Calculated properties

Compound; Case; Theory; Remark; ε(+2/+1) − E_VBM, 4H-SiC [eV]; ε(+1/0) − E_VBM, 4H-SiC [eV]; ε(0/-1) − E_VBM, 4H-SiC [eV]
interstitial carbon near the interfaces of SiO2 on the polar basal faces of 4H-SiC; 2.4 Å into the 4H-SiC from interface 2, the C face, (000-1), of 4H-SiC against SiO2, bonded to 2 C at charge +2, bonded to 2 C + 2 Si at charge -2; HISS; "one site in one model; the same calculation in HSE06 missed its lab check"; 1.32; 1.64; 3.18